Computed values

BaGa2Si2O8 (C2/c), H interstitial (H(i))
functional: r2SCAN with HSE06 band edges
transition level above valence band (+1/0): 4.36 eV
transition level below conduction band (+1/0): 1.63 eV
transition level above valence band (0/-1): 4.39 eV
transition level below conduction band (0/-1): 1.60 eV

Ag2GeTeS2 (Imm2), Te vacancy (V(Te))
functional: DD-RSH-CAM
transition level above valence band (-1/-2): 1.14 eV
transition level below conduction band (-1/-2): 0.13 eV

In4As3P (Pmm2), Cr-on-In substitution (Cr(In)), site 1b, x/a = 0, y/b = 0.5, z/c = 0.02
functional: HSE06
transition level above valence band (0/-1): 0.46 eV
transition level below conduction band (0/-1): 0.18 eV

β-V2O5, S-on-O substitution (S(O)), on the 2e position, fractional coordinates 0.68, 0.25, 0.0
functional: r2SCAN+rVV10 with HSE06 band edges
transition level above valence band (+2/0): 2.26 eV
transition level below conduction band (+2/0): 0.63 eV

CuCdGaS3 (Cm), Mn-on-Cu substitution (Mn(Cu))
functional: DD-RSH-CAM
remark: further charges may be stable
transition level above valence band (+2/+1): 1.00 eV
transition level below conduction band (+2/+1): 1.01 eV

chalcopyrite BeSnAs2, Sn vacancy (V(Sn))
functional: HSE06
remark: further charges may be stable
transition level above valence band (+1/0): 0.04 eV
transition level below conduction band (+1/0): 1.29 eV

niocalite (Ca7NbSi4O17F), antisite O on the F sublattice (O(F))
functional: HSE06
transition level above valence band (+1/0): 1.32 eV
transition level below conduction band (+1/0): 4.26 eV
transition level above valence band (0/-1): 1.73 eV
transition level below conduction band (0/-1): 3.86 eV

MgB2C2 (Cmce), B vacancy (V(B)), on the 8f position with (x, y, z) = (0, 0.09, 0.22)
functional: HSE06
remark: further charges may be stable
transition level above valence band (+3/+2): 0.69 eV
transition level below conduction band (+3/+2): 1.20 eV
transition level above valence band (+2/-1): 0.85 eV
transition level below conduction band (+2/-1): 1.04 eV
transition level above valence band (-1/-2): 1.56 eV
transition level below conduction band (-1/-2): 0.33 eV